Calculated properties

When Pt in an interstitial position in 4H-SiC (space group P63mc, No. 186) (4H polytype, charge +1, spin 1/2, about C1 symmetry, nucleus: C with 4 Si at 1.85 to 1.91 Å, 2.68 Å from the atom with the most spin) is calculated with DD-PBE0 on HSE06 geometries, the carbon-13 contact hyperfine coupling is 12.6 MHz, the b(¹³C) (where A∥ = a + 2b) is 2.16 MHz and the Voronoi spin population of the atom is 0.018 electrons.